Calculations on Vac_O⁰ (site 1 of 2) in Rb3TaO8 [I-42m, tetragonal] (24 atoms/cell) with DFT (r2SCAN) yield a mean outward shift of the defect site's first shell of neighbours of -0.803 Å and a largest shift of a host atom of 0.803 Å.